Task: estimate the r2SCAN result for LuAgS₂ [I4₁/amd] (biaxially strained by +1.6% in the (100) plane, cell otherwise fixed).
Answer: harmonic average of the effective mass of holes over crystal directions 0.572 m_0, strain energy 4.860 meV/atom and average in-plane stress (tensile positive) 2.243 GPa

Task: estimate the r2SCAN+rVV10 result for PbCaSn₂O₆ [P4/mmm] (remark: doubtful).
Answer: harmonic average of the effective mass of holes over crystal directions 1.698 m_0